RPBE + transition-state theory with r²SCAN vibrations run on Mo_ad on the Si-terminated (112) surface of MoSi2 (C11b), top atoms rearranged into the most stable geometry found in the bulk-terminated surface cell (remark: the same calculation in r2SCAN missed its lab check on pure metals' adatoms; a lower path may exist; may depend on the cell's size; uses lower magnetic states in which it wasn't relaxed; this form of the face wouldn't be stable in equilibrium; may not be converged with the cell's size) finished: log10 of the surface mass-transport diffusivity δD in cm³/s at 100 °C (along [11-1], stoichiometric crystal) = -54.1, log10 of the surface mass-transport diffusivity δD in cm³/s at 300 °C (along [11-1], stoichiometric crystal) = -38.1, log10 of the surface mass-transport diffusivity δD in cm³/s at 400 °C (along [11-1], stoichiometric crystal) = -33.7
RPBE + transition-state theory with r²SCAN vibrations run on the W adatom on Si-terminated C11b WSi2(101), ideal cut, lowest-energy termination (remark: the same calculation in r2SCAN missed its lab check on pure metals' adatoms; a lower path may exist; uses lower magnetic states in which it wasn't relaxed; this ideal face wouldn't be stable in equilibrium; may not be converged with the cell's size) finished: log10 of the surface mass-transport diffusivity δD in cm³/s at 100 °C (across [010], stoichiometric crystal) = -61.7, log10 of the surface mass-transport diffusivity δD in cm³/s at 300 °C (across [010], stoichiometric crystal) = -43.1, log10 of the surface mass-transport diffusivity δD in cm³/s at 400 °C (across [010], stoichiometric crystal) = -37.9